DFT results

Crystal; Space group; Theory; Bulk modulus K [GPa]
Ti₂GeO₆; P3̄1m; r2SCAN+U+rVV10; 252
CsSbO₃; R3̄; r2SCAN+rVV10; 48
Ti-Ir-Zn compound TiIrZn; P3̄m1; DFT (r2SCAN); 193
FeNbSe₃ (iron niobium selenide); P2₁/m; r2SCAN+rVV10; 33